Calculated properties

compound, symmetry, method, remark, result
Hg2SiSe3S, P1, PBEsol, doubtful, ε(0) 16.7
HfCd, P4/nmm, r2SCAN+SOC, doubtful, average Fermi velocity 4.810 10⁵ m/s